Simulation summary

Compound  Space group  Functional  Energy of mixing ΔE_mix (reference states: BiSbSe2Te and BiSbS2Te, both in space group R3m) [meV/atom]
BiSbSeSTe  Cm, monoclinic  PET-MAD-S 1.6+D3(BJ) (machine-learned potential)  8.558